DFT results

At the MACE-MPA-0 (machine-learned potential) level, BaZnS₂O₈ (space group R-3) (remark: without LO-TO splitting) shows a highest optical phonon frequency at Γ of 1085 cm^-1.